RPBE run on GaSb (F-43m, No. 216), triaxial tension, σ1 = σ2 = σ3 finished: hydrostatic tensile stress at a mean linear strain of 12% = 5.87 GPa, hydrostatic tensile stress at a mean linear strain of 14% = 5.94 GPa, hydrostatic tensile stress at a mean linear strain of 16% = 5.89 GPa, hydrostatic tensile stress at a mean linear strain of 18% = 5.75 GPa